Simulation summary

Q: What does GGA-PBEsol give for CdAu2GeS4 (Pmn21)?
A: The volume is 22.1 Å³ per atom.

Task: estimate the r²SCAN+rVV10 result for C6H2F4O2 (P21/c) (at 0.5 GPa).
Answer: volume 9.8 Å³ per atom

Q: What does MACE-MPA-0 (machine-learned potential) give for InZn2Au8 (C2/m)?
A: The volume is 17.9 Å³ per atom.

Task: estimate the r²SCAN+rVV10 result for Ta3WTe8 (P-6m2) (pressure: 8 GPa).
Answer: volume 23.6 Å³ per atom